Computed values

compound & symmetry & system & theory & result \\
\hline
CdZn3Te4 & R3m & +4.5% uniaxial strain along [11-20] & GW (G₀W₀@r2SCAN) & calculated band gap 1.97 eV \\
LaSc4 & I4/mmm & +2.4% uniaxial strain along [001], other dimensions held & AM05 & density of states within about 0.2 eV of the Fermi level 1.909 states/eV per atom \\
Pt₃CuAl₂ & P3m1, trigonal & - & PET-OMat-S (machine-learned potential) & bulk modulus 156 GPa \\
AlGe₂Sb & I4̄2d, tetragonal & biaxial ε_∥ = -0.8%, (001) plane & r2SCAN meta-GGA & energy relative to the unstrained cell 1.110 meV/atom; mean in-plane stress, positive in tension -0.850 GPa \\
In₅GaAs₂Sb₄ & C2, monoclinic & - & SOGGA & volume 31.0 Å³/atom \\
Ga₃AlN₂P₂ & Cm, monoclinic & - & B1WC & calculated band gap 0.99 eV \\
Ba₂SeH₂ & I4/mmm, tetragonal & - & DFT-LDA & formation energy -1.20 eV/atom \\
AgCuSc₂S₄ & I4̄2m, tetragonal & - & r2SCAN+D3(BJ) & hole mass (harmonic mean over directions) 1.278 m_e; highest zone-centre vibration of the computed cell 354.3 cm⁻¹ \\